DFT results

formula  space group  theory  remark  result
CaNi₂O₄ (calcium nickel oxide)  P2/c, monoclinic  r²SCAN  -  maximum spin magnetic moment on a single atom 0.880 μB
PbSe₂ (lead selenide)  Fm3̄m, cubic  r²SCAN  -  heat of formation 0.10 eV/atom
Co₉AgCu₂ intermetallic  P1̄, triclinic  r²SCAN  -  net magnetic moment μ 1.40 μ_B/atom
Ti3VC2N2  R-3m  PET-OMAD-S (machine-learned potential)  without LO-TO splitting  maximum zone-center phonon frequency (no LO-TO splitting) 710 cm-1